Calculated properties

Formula & Space group & System & Theory & E(0/-) - E_VBM [eV] & E_CBM - E(0/-) [eV] \\
\hline
4H-silicon carbide & P6₃mc & (As_Si + V_C) complex & DFT-HSE06 & 2.40 & 0.74 \\